First-principles data

1. SiO2 on GaN(1-100), Si atom (bonded to 3 O at 1.62 to 1.65 Å and 1 Si at 2.41 Å; 1.3 Å from the defect's centre; 3.6 Å into the amorphous SiO2 from the interface) at an O vacancy (charge 0; 4.3 Å into the amorphous SiO2 from the interface) in a stack: r2SCAN ΔSCF on HSE06 geometries (remark: atoms' shifts narrowly missed their lab check; one small model of the interface; the frozen core made Si's shifts 12% too large in test molecules) Si 2p core-level shift relative to the same atom in the defect-free structure -0.78 eV
2. otherwise Cl-covered Ge(001)-2×1, reaction Cl* + H* → HCl(g) (recombinative desorption) at the two atoms of one dimer (Ge-Cl and Sn-H), 2.56 nm² cell: RPBE//r2SCAN+rVV10 (remark: r2SCAN+rVV10 missed its lab check on barriers) activation energy 1.19 eV, activation energy of the reverse reaction starting from the adsorbed products 0.67 eV, ΔE‡_overall, largest rise from any state to a subsequent one, desorption step included 1.19 eV
3. Zn4SeS3 (space group P-43m, no. 215), Cl incorporated on the Se sublattice, ordered alloy, elemental reference states for all atomic chemical potentials: r2SCAN with HSE06 band edges (remark: not checked against measurements) E_form (EF at midgap) -0.18 eV, ground-state defect charge for EF − EV = Eg/2 1 e
4. GaF3(01-12) at its fivefold site, reaction Ga(C2H5)* + F* + Zn(C2H5)2(g) → Ga(C2H5)2* + ZnF(C2H5)(g) at a top Ga atom (originally bonded to 5 F), A = 2.01 nm² per surface cell: ωB97M-V//r2SCAN+rVV10 (remark: not checked against measurements; a state may be metastable) reaction energy of ligand uptake 0.89 eV
5. amorphous In-Ga oxide (In:Ga = 2:1), Ga atom (neighbours O at 1.81, 1.84 and 1.90 Å; H at 1.66 Å; nearest metal In at 3.06 Å; 1.66 Å from the defect) at an O vacancy holding two H (charge +2; as one H on metal and a hydroxyl; the missing O was bonded to 2 In and 2 Ga; nearest metals Ga at 1.9 Å, In at 2.2 Å, In at 2.3 Å, Ga at 3.3 Å and Ga at 3.5 Å): LAK on r2SCAN geometries (remark: such values missed their lab check; a learned potential made the glass) ⁷¹Ga quadrupolar coupling constant C_Q -17.5 MHz, asymmetry ηQ of the quadrupole coupling tensor 0.42
6. hydroxylated (-111) face of monoclinic-phase HfO2 with singly coordinated OH at 2.3 nm⁻² and bridging OH at 2.3 nm⁻², band of the O-H stretch of OH bonded to Hf (one mode per cell) at the reacting site before the step O-H* + AlMe3 → O-AlMe2* + CH4, A_cell = 1.3 nm²: r2SCAN+rVV10 average bond length for the stretching mode 0.961 Å, Cartesian interatomic force constant along the bond 49.7 eV/Å²
7. W-decorated Σ9 (221)[1-10] symmetric tilt grain boundary in fcc Ir, solute in place of Ir, solute density per area 2.25 nm⁻²: PBEsol + Landauer transport (remark: the same calculation in r2SCAN missed its lab check on pure metals' clean boundaries; may not be converged) ΔRA relative to the clean boundary 0.119 fΩ m², Sharvin-corrected specific resistance 0.729 fΩ m², average reflection probability R 59.0 %, Landauer conductance per unit area 0.8100 ×10¹⁵ S/m²
8. a single C adatom on bare GaAs(110): HSE06//r2SCAN+rVV10 (remark: the same calculation in r2SCAN+rVV10 missed its lab check on barriers; the adatom is metastable, as it's lower once it enters or rearranges the surface; it may sink or react before it hops; assumes that the spin changes freely along the path) lowest hopping diffusion barrier 1.053 eV, hopping barrier in the direction with the second-lowest diffusion barrier 2.163 eV